DFT results

crystal	space group	system	functional	remark	result
Hf2ZrW3N6	P3	-	PBEsol	-	formation energy -1.2 eV/atom
monoclinic Y4GeBi2Te	P2/m	antimony dopant on a tellurium site (Sb_Te), sublattice concentration 1/4	PET-MAD-S 1.6 (machine-learned potential)	-	substitution energy 0.8 eV
monoclinic RhNiSi2Ge2	Cm	-	optPBE-vdW	-	theoretical band gap 0.0 eV
rhombohedral InAl3PAs3	R3m	(11-20) surface, 10.1 Å thick layer	mTASK	-	electron affinity 3.8 eV
hexagonal K2HfH6	P-62m	-	revTPSS	-	hole mass (harmonic mean over directions) 2.456 m_e
tetragonal MgPd5Ag4	P4/mmm	(110) surface, 8.9 Å thick layer	vdW-DF-C09	-	work function 4.7 eV
TaSnS2Se2	P-3m1	-	HSE06+D3(BJ)	-	density of states within about 0.4 eV of the Fermi level 0.229 states/eV per atom
monoclinic K2Cd3SnP4	Cm	-	HISS	-	theoretical smallest direct gap 0.377 eV; hole mass (harmonic mean over directions) 0.239 m_e
monoclinic Rb2K2RhO4	C2/m	platinum dopant on a rhodium site (Pt_Rh), sublattice concentration 1/4	r2SCAN0	doubtful	theoretical widest gap near the Fermi level 2.208 eV
SnPtO4	I41md	(110) surface, 6.9 Å film	HSE06	-	surface energy 1.7 J/m2
rhombohedral ThOI2	R3m	2D sheet, number of layers: 4	HSE06+D3(BJ)	-	theoretical band gap 2.4 eV
Sr2AuN	R-3m	(11-20) surface, 3.8 Å film	r2SCAN	-	mean distance to the nearest neighbour 2.569 Å; distance between the film's outermost nuclei 2.401 Å; shortest distance between two atoms 2.368 Å
orthorhombic GaSF	Pnnm	2D sheet, number of layers: 2	HSE06+D3	-	mean distance to the nearest neighbour 1.938 Å; height between the outermost atoms 10.18 Å; mean spacing of the layers 5.892 Å
orthorhombic W3Mo2Ni	Amm2	-	EAM (force field)	-	volume 15 Å³/atom
monoclinic CdSn3O4	P21/m	neutral cadmium-on-tin antisite (Cd_Sn) (site 2 of 3), 32-atom supercell, referenced to the pure elements	r2SCAN	doubtful: it includes the strain energy of another functional's geometry	formation energy 1.6 eV
orthorhombic Ta2Zn3Al3	Pmmm	gallium dopant on a zinc site (Ga_Zn) (next to 4 Al, 4 Ta and 4 Zn), sublattice concentration 1/12	r2SCAN	-	substitution energy 0.2 eV